Simulation summary

RPBE on r2SCAN+rVV10 geometries run on orthorhombic (Pca2_1) Hf0.5Zr0.5O2(001) ferroelectric capacitor with Ti-terminated TiN(111) electrodes at zero bias, 8 cation planes thick, ordered alloy, rock-salt TiN strained to fit the film, abrupt single-domain model, polarization counted from cubic fluorite, with Ta in place of all the outermost cations and 1/2 O added for each outermost cation at its top interface (remark: not checked against measurements; such voltages were far off in lab checks, mostly with the wrong sign) finished: built-in potential at zero displacement field (top minus bottom electron barrier) = 0.58 V
r2SCAN+rVV10 run on a shorted capacitor of polar (Pca21) Hf0.5Zr0.5O2 (001) between Ta-ended TaN(111) electrodes, 8 cation planes thick, ordered alloy, rock-salt TaN strained to fit the film, abrupt single-domain model, polarization counted from cubic fluorite, with 1 O added for each outermost cation at its top interface (remark: not checked against measurements; an electrode reconstructed; such voltages were far off in lab checks, mostly with the wrong sign) finished: built-in potential at zero displacement field (top minus bottom electron barrier) = -0.58 V